First-principles data

DFT-PBEsol gives LuLa3N2Se2F2 (Cm, #8) a harmonic mean of the directional hole effective masses of 2.051 mₑ, a G_H of 30.06 GPa, a Young's modulus (Voigt–Reuss–Hill average) of 77.80 GPa, a highest phonon frequency at q = 0 for the cell used in the calculation of 528.4 1/cm, an alloy formation enthalpy from the C2/m parent compounds La2NSeF and Lu2NSeF of 46.24 meV per atom and a Poisson's ratio (Voigt–Reuss–Hill average) of 0.294. DFT-HSE06 predicts that Ag2BaSiSe2Te2 (C2, #5) has a volume of 29.6 Å³/atom.